formula  space group  method  result
La7Sc  Fm-3m  r2SCAN meta-GGA  formation energy from the elements 0.03 eV/atom
rhombohedral ZrPt4Al3  R-3m  r2SCAN meta-GGA  ε″ (interband, 3 eV) 9.6; ε″ (interband, 5 eV) 6.6
monoclinic C6H6ClNO2  P2_1/m  r2SCAN+rVV10  minimum H–N interatomic distance 1.03 Å; minimum H–O interatomic distance 1.03 Å; minimum C–H interatomic distance 1.08 Å; minimum C–O interatomic distance 1.22 Å; minimum C–C interatomic distance 1.38 Å; minimum H–Cl interatomic distance 1.88 Å
rhombohedral ZrAl8C7  R-3m  r2SCAN meta-GGA  mean Zr Bader volume 11.2 Å³; mean Al Bader volume 4.4 Å³; mean C Bader volume 20.0 Å³